Crystal, Space group, System, Method, Remark, Result
the reaction TiF2* → TiF* + F* on Al-terminated γ-TiAl(110), -, -, RPBE//rev-vdW-DF2, may include the slab's own magnetism, transition-state energy relative to the adsorbed reactant 1.11 eV
thermal atomic layer deposition of CoAl from CoH(PF₃)₄ followed by Al(C₂H₅)₃ on the mixed Al/Co-terminated CoAl(110) surface, -, "doses: 10 Pa for 2 s then 100 Pa for 10 s, with 5 s purges", a mean-field microkinetic model on rev-vdW-DF2 (worse than guessing on published processes), "this model missed its lab check; growth from the precursor alone may be false; the cycles deposit an excess of the co-reactant's metal, with solid C favoured; the co-reactant alone keeps depositing its own metal", net Al deposition per ALD cycle at 400 °C 51 atoms/nm²; net Co deposition per ALD cycle at 400 °C 0.00 atoms/nm²
cubic Ir, #225, "surface step with line direction [010] on the (100) plane, vicinal model: unreconstructed (701), single-height steps, terrace width = 13.4 Å", r²SCAN+rVV10 on rescaled PBEsol geometries, such dipoles came out smaller than the few measured ones, electric dipole moment of one repeat length of step (positive for work function change ΔΦ < 0) 0.298 D
Zn-Zr co-doped wurtzite Al₀.₇₅Sc₀.₂₅N with 2.08% Zn and 2.08% Zr on the cation sites, -, "cell and ions relaxed to zero stress, single Al₃₄Sc₁₂ZrZnN₄₈ SQS cell", r²SCAN+rVV10, the same calculation in HSE06 missed its lab check, theoretical VBM–CBM gap (counting any defect levels) 3.61 eV